| Compound | System | Functional | Remark | Minimum segregation energy over all sites, relative to a substitutional site in bulk Ag (negative if bound) [eV] |
|---|---|---|---|---|
| Ga solute at the Σ5(310)[001] STGB in fcc Ag | one impurity atom per 1.07 nm² | PBEsol | the same calculation in r2SCAN missed its lab check | -0.32 |